Simulation summary

Crystal & Symmetry & Functional & Remark & Magnetic moment [μB/atom] \\
\hline
La3Ni2Cu3 & Cmcm & r2SCAN & - & 0.00 \\
ZrFeF6 & No. 2 & r2SCAN+U & - & 0.00 \\
CaMnC & P4/nmm & r2SCAN+rVV10 & - & 0.00 \\
Ti5Ni3 & P4/mmm & r2SCAN+rVV10 & the magnetic order is undecided & 0.00 \\
SnTiY2O7 & No. 74 & r2SCAN+rVV10 & - & 0.00 \\
Ga4GeSb2Se & No. 82 & r2SCAN & - & 0.00 \\
Ce3As2N2 & R-3m & r2SCAN & - & 0.00 \\
C15 V2Ta & No. 227 & r2SCAN & - & 0.00 \\
Sc2O2Se & P63/mmc & r2SCAN & - & 0.00 \\
AlIn3As4 & No. 215 & r2SCAN+rVV10 & - & 0.00 \\
Ni7Ca3B2 & No. 194 & r2SCAN & - & 0.00 \\
Cu3NaF7 & No. 15 & r2SCAN+U & - & 0.00 \\
CdMgO2 & No. 33 & r2SCAN & - & 0.00 \\
Mn2B3 & No. 63 & r2SCAN & the magnetic order is undecided & 0.00 \\
SiBrCl2 & No. 14 & rev-vdW-DF2 & - & 0.00 \\
NaV2O4 & C2/c & r2SCAN+U & the magnetic order is undecided & 0.43 \\
HgIrGd2 & No. 225 & r2SCAN+rVV10 & the magnetic order is undecided & 0.00 \\
Co7Ti & No. 187 & r2SCAN & - & 1.23 \\
Bi2Mg2Ca & No. 164 & r2SCAN & - & 0.00 \\
Ga4GeS4 & No. 205 & r2SCAN & - & 0.00 \\
Ni4Sc3Ge4 & No. 71 & r2SCAN & - & 0.00 \\
Sc3ZnC & Pm-3m & r2SCAN & - & 0.18 \\
Co3Fe & No. 221 & r2SCAN & - & 2.04 \\
Rh5Cr & No. 65 & r2SCAN & - & 0.16 \\